InAlS3 (Cmc21) by DFT-LDA (remark: doubtful: it includes the strain energy of another functional's geometry) → enthalpy of formation -0.92 eV per atom
Ti2NbP (#63) by HSE06 hybrid DFT → enthalpy of formation -0.93 eV per atom
Co3Rh2PtNi2 (#8) by r2SCAN meta-GGA → enthalpy of formation -0.02 eV per atom
Ti2MnFe (#225) by DFT-LDA (remark: doubtful: it includes the strain energy of another functional's geometry) → enthalpy of formation -0.41 eV per atom
Cs2ThI4Br2 (I4/mmm) by r2SCAN meta-GGA → enthalpy of formation -1.96 eV per atom
GaBiTe2 (#166) by MS2 (remark: doubtful: it includes the strain energy of another functional's geometry) → enthalpy of formation -0.17 eV per atom
HfTa2Nb2 (#166) by r2SCAN+SOC (remark: doubtful: it includes the strain energy of another functional's geometry) → enthalpy of formation 0.04 eV per atom
BaNi3 (#194) by PET-OMat-S (machine-learned potential) → enthalpy of formation 0.00 eV per atom
WIr2Co (#40) by MACE-MPA-0 (machine-learned potential) → enthalpy of formation -0.25 eV per atom
TiNbCo2Cu (Pmc21) by PET-OMat-S (machine-learned potential) → enthalpy of formation -0.14 eV per atom
MnIr2Al3 (#123) by SevenNet-l3i5 (machine-learned potential) → enthalpy of formation -0.74 eV per atom
Cs4CuNi3As4 (#1) by r2SCAN meta-GGA → enthalpy of formation -0.43 eV per atom
Hf4NbC2N3 (#107) by r2SCAN+SOC (remark: doubtful: it includes the strain energy of another functional's geometry) → enthalpy of formation -1.51 eV per atom
As4SO3 (P1) by rVV10 → enthalpy of formation -0.58 eV per atom
Ni7Si3 (#12) by DFT (PBEsol) → enthalpy of formation -0.56 eV per atom
Fe2CoNi (Pmmm) by vdW-DF2 (remark: doubtful: it includes the strain energy of another functional's geometry) → enthalpy of formation 0.09 eV per atom
Mo2Ga2C (#194) by SOGGA (remark: doubtful: it includes the strain energy of another functional's geometry) → enthalpy of formation -0.21 eV per atom
Zr2TaSe6 (#148) by rev-vdW-DF2 → enthalpy of formation -1.16 eV per atom
Ga2Se3S2 (#8) by DFT (PBEsol) → enthalpy of formation -0.42 eV per atom
SrCuGa2Al (#119) by r2SCAN+SOC → enthalpy of formation -0.40 eV per atom
Nb4GeSe8 (#12), 2D sheet, 1L by rVV10 → enthalpy of formation -0.68 eV per atom
Mg5La2Y (I4/mmm) by DFT (PBEsol) → enthalpy of formation -0.07 eV per atom
Ti4ZnN3 (P63/mmc) by DFT-LDA → enthalpy of formation -1.92 eV per atom
Pt2Co4Ni3IrAl10 (#8) by r2SCAN meta-GGA (remark: doubtful) → enthalpy of formation -0.73 eV per atom
LuAuSi (#187) by PET-MAD-S 1.6 (machine-learned potential) (remark: doubtful: it relaxed to a cell whose proportions differ from the given one's by over 8%) → enthalpy of formation -0.81 eV per atom
Nb4VMo3Cr16 (#215) by PET-OMat-S (machine-learned potential) → enthalpy of formation 0.04 eV per atom
Zr4Cr2Ti5Mn (#38) by PET-OMat-S (machine-learned potential) → enthalpy of formation 0.02 eV per atom
Hf3NbAl2C2 (P3m1) by HSE06 hybrid DFT (remark: doubtful: it includes the strain energy of another functional's geometry) → enthalpy of formation -0.76 eV per atom
ordered Sr2InAu3Sn0.5Ge3.5 (#121) by PET-OMAD-S (machine-learned potential) → enthalpy of formation -0.51 eV per atom
MgSn4Te5 (#166) by SCAN+rVV10 (remark: doubtful: it includes the strain energy of another functional's geometry) → enthalpy of formation -0.34 eV per atom
RuAgO4 (#2) by r2SCAN meta-GGA → enthalpy of formation -0.61 eV per atom
Ti2Os3RuSi2 (Pn-3m) by WC (remark: doubtful: it includes the strain energy of another functional's geometry) → enthalpy of formation -0.73 eV per atom